Simulation summary

| compound | symmetry | theory | remark | result |
|---|---|---|---|---|
| Ba$_2$Ag$_5$BiSe$_2$S$_4$ | C2/m | HSE06 hybrid DFT | - | computed band gap 1.74 eV |
| CuAgGa$_2$Br$_8$ | C2 | r2SCAN+D4 | - | formation energy -0.95 eV per atom |
| Zr$_3$InN | Pm-3m | MACE-MPA-0 (machine-learned potential) | - | formation energy -0.95 eV per atom |
| Co$_2$Ni$_2$AsP | Imma | r2SCAN meta-GGA | doubtful: the average over energy may be far from the value at the Fermi level itself, and can even change the other way | density of states within about 0.4 eV of the Fermi level 0.398 states/eV per atom |